{"compound": "trigonal Ge2ZnS2Te", "space_group": "#156", "method": "PET-OMAD-S (machine-learned potential)", "volume [Å³ per atom]": 20.9}
{"compound": "cubic AgSnBi", "space_group": "#216", "method": "TM", "density of states within about 0.2 eV of the Fermi level [states/eV per atom]": 0.343, "mean Fermi velocity [10⁵ m/s]": 6.045}